DFT results

1. monoclinic HfO2 (P21/c), C on O's site, on the O site with 4 Hf neighbours at a mean 2.20 Å, net spin 1 μB at charge -1 and 0 μB at charge -2: DD-r2SCAN (remark: one charge is never the lowest (negative U); such barriers missed their lab check, and real ones can be far lower) E_b,n (classical, CC diagram, q = -1 before capture) 1.08 eV, E_b (Marcus), electron capture, q = -1 1.05 eV
2. beta-Si₃N₄, As_{N} center, nitrogen site having 3 silicon neighbours, mean distance 1.73 Å, excess of spin-up over spin-down worth 1 μB at charge +1 and 0 μB at charge 0, charge 0 relaxed to a metastable form: HISS (remark: one charge is never the lowest (negative U); such barriers missed their lab check, and real ones can be far lower) E_b,n (classical, CC diagram, q = +1 before capture) 2.45 eV, classical hole capture barrier at charge 0 from the configuration coordinate diagram 1.58 eV, E_b (Marcus), hole capture, q = 0 1.26 eV
3. β-Ga₂O₃, Li_{Ga} center, gallium site having 6 oxygen neighbours, mean distance 2.00 Å, excess of spin-up over spin-down worth 1 μB at charge -1 and 0 μB at charge -2, charge -1 relaxed to a metastable form: HISS (remark: such barriers missed their lab check, and real ones can be far lower) E_b,n (classical, CC diagram, q = -1 before capture) 0.68 eV, E_b (Marcus), electron capture, q = -1 0.85 eV
4. diamond cubic Si, S_{Si}-Hᵢ pair, spin magnetic moments of 0 and 1 μB in charge states +1 and 0, respectively: hybrid DFT (HSE06) (remark: depends on the cell's size; from an extrapolated curve; such barriers missed their lab check, and real ones can be far lower) E_b,n (classical, CC diagram, q = +1 before capture) 0.00 eV
5. alpha-quartz SiO2 (P3221), vanadium (V, which isn't a vacancy) on Si's site, net spin 1 μB at charge 0 and 2 μB at charge -1: DFT (r2SCAN) (remark: from an extrapolated curve; such barriers missed their lab check, and real ones can be far lower) classical hole capture barrier at charge -1 from the configuration coordinate diagram 2.45 eV
6. m-ZrO₂, Ru_{Zr} center, spin magnetic moments of 1 and 0 μB in charge states -1 and -2, respectively: DD-r2SCAN (remark: such barriers missed their lab check, and real ones can be far lower) E_b,n (classical, CC diagram, q = -1 before capture) 0.17 eV, E_b (Marcus), electron capture, q = -1 0.12 eV
7. alpha-Al₂O₃ (R-3c), Fe_{Al} center, spin magnetic moments of 4 and 3 μB in charge states -1 and -2, respectively: HISS (remark: such barriers missed their lab check, and real ones can be far lower) E_b,n (classical, CC diagram, q = -1 before capture) 0.00 eV, E_b (Marcus), electron capture, q = -1 0.00 eV
8. InGaZnO4 (P2/m), vacancy of O, with its cations ordered, on the O site with 1 Ga + 3 In neighbours at a mean 2.15 Å, net spin 0 μB at charge +2 and 1 μB at charge +1, in a metastable form at charge +1: hybrid DFT (HSE06) (remark: one charge is never the lowest (negative U); from an extrapolated curve; such barriers missed their lab check, and real ones can be far lower) E_b,n (classical, CC diagram, q = +2 before capture) 0.11 eV, E_b (Marcus), electron capture, q = +2 0.12 eV, E_b (Marcus), hole capture, q = +1 1.21 eV
9. hexagonal GaN, Ca_{Ga}-Hᵢ pair, spin magnetic moments of 1 and 0 μB in charge states +1 and 0, respectively: HISS (remark: such barriers missed their lab check, and real ones can be far lower) classical hole capture barrier at charge 0 from the configuration coordinate diagram 0.04 eV, E_b (Marcus), hole capture, q = 0 0.04 eV
10. 4H-SiC, v_{C} center, at a cubic (k) C lattice site, total spin moment 0 μB in the +2 charge state and 1 μB in the +1 charge state: DFT (r2SCAN) (remark: from an extrapolated curve; such barriers missed their lab check, and real ones can be far lower) E_b,n (classical, CC diagram, q = +2 before capture) 0.51 eV
11. zinc-blende GaAs (F-43m), Si on Ga's site next to a vacancy of As, net spin 1 μB at charge +1 and 0 μB at charge 0: hybrid DFT (HSE06) (remark: one charge is never the lowest (negative U); from an extrapolated curve; such barriers missed their lab check, and real ones can be far lower) E_b,n (classical, CC diagram, q = +1 before capture) 0.38 eV, classical hole capture barrier at charge 0 from the configuration coordinate diagram 0.00 eV